First-principles data

Q: What does r2SCAN give for MgH2 in Pn-3m?
A: The energy of formation is -0.10 eV per atom.
Measurements on MgH2 (rutile, P42/mnm) find a formation enthalpy of -75 kJ/mol.

Q: What does PBE give for La$_2$GeBr$_2$ in P$\bar{3}$m1?
A: The energy of formation is -1.54 eV per atom.

Task: estimate the r2SCAN result for Fe$_3$Co$_5$B$_2$ in P4/mbm.
Answer: energy of formation -0.18 eV per atom

Q: What does r²SCAN+U give for double perovskite Y2NiRuO6?
A: The largest atomic moment is 1.64 μB, the magnetisation is 0.00 T and the lead of parallel spins over the best other order is -94 meV per magnetic atom.

Task: estimate the HSE06 under pressure (with r²SCAN+rVV10's cells and pressures) result for TlAuCl4 in C2/c.
Answer: HSE06 gap's slope with the logarithm of the volume 3.84 eV and least direct HSE06 gap's slope with the logarithm of the volume 3.84 eV

Task: estimate the r2SCAN result for EuTiN2 in Pmmn.
Answer: density 6.85 g/cm³, energy above competing phases -138 meV/atom, cohesive energy 5.77 eV/atom and states at Fermi level 0.26 per eV per atom

Q: What does a learned potential, on a structure that the potential relaxed and DFT didn't give for Li2CoGaSi in R3m?
A: The volume by a learned potential, on a structure that it relaxed and DFT didn't is 12.41 Å³ per atom, the formation energy by a learned potential, on a structure that it relaxed and DFT didn't is -0.307 eV per atom and the energy above rivals by a learned potential, on a structure that it relaxed and DFT didn't is 97 meV per atom.

Task: estimate the PBE result for NiTeSe in P3m1.
Answer: energy of formation -0.24 eV per atom

Q: What does PBE give for Nb$_4$VRh$_3$ in P$\bar{4}$m2?
A: The density is 9.42 g/cm³, the energy above competing phases is 85 meV/atom, the cohesive energy is 6.59 eV/atom and the states at Fermi level is 1.06 per eV per atom.

Task: estimate the r²SCAN+U result for quadruple perovskite NaMn$_7$O$_{12}$ in Im$\bar{3}$.
Answer: volume 9.8 Å³ per atom

Q: What does PBEsol+DMFT at 600 K, paramagnetic give for Li2CrSiO4 in P-42c (double counting: following, kelvin: 600)?
A: The paramagnet's gap by DMFT is 1.6 eV, the paramagnet's largest lasting local moment along one axis by DMFT is 3.8 μB and the largest instantaneous local moment along one axis by DMFT is 3.87 μB.

Q: What does r²SCAN+rVV10 give for Rb2CaSiS4 in I-42m?
A: The density is 2.88 g/cm³, the energy above competing phases is 99 meV/atom and the cohesive energy is 4.14 eV/atom.